With PBEsol, we obtain for BaScZn4 (space group Pmmm) (remark: without LO-TO splitting) a highest phonon wavenumber at q = 0 (without LO–TO splitting) of 220 1/cm.